Computed values

## hexagonal Ni2MnTe3 [P63/mmc]
r²SCAN results
cell volume per atom: 21 Å3/atom